Q: What does r²SCAN+rVV10 give for triclinic C15H12O2S (P-1, #2)?
A: The B/G is 2.35, the compressional wave velocity is 3.64 km/s, the vt is 1.90 km/s, the mean sound speed is 2.12 km/s, the Debye temperature is 297 K and the minimum lattice thermal conductivity is 0.91 W/m·K.

Task: estimate the r2SCAN result for TiNi6Ga (P4/mmm) (remark: metallic, and in good metals electrons carry most of the heat).
Answer: B/G 2.22, compressional wave velocity 6.21 km/s, vt 3.30 km/s, mean sound speed 3.69 km/s, Debye temperature 490 K and minimum lattice thermal conductivity 1.4 W/m·K